Simulation summary

We ran PBEsol on WPtNi (I4mm) and found that its cell volume per atom is 13.6 A^3/atom.

We ran PBEsol on V2MoAl (Ama2) and found that its cell volume per atom is 13.9 A^3/atom.